DFT results

HSE06 gives Cs2RbKCd4Sb2As2 (P1) a mean nearest-neighbour (NN) distance of potassium for a coordination number of 8 of 3.563 angstrom.
EV93 gives Rh3Cu (I4/mmm) a theoretical band gap Eg of 0.00 eV.
HSE06 predicts that InGaAl3Sb5 (R3m) has a lattice parameter a of 4.412 angstrom, a unit-cell parameter c of 54.03 angstrom, a crystal density of 4.781 g/cc, a mean nearest-neighbour distance of 2.679 angstrom and a shortest interatomic contact of 2.650 angstrom.
PBEsol gives YbAu3 (Pmmn) (remark: doubtful) a mean density of states in a window of roughly ±0.2 eV centred on EF of 2.463 states/eV per atom.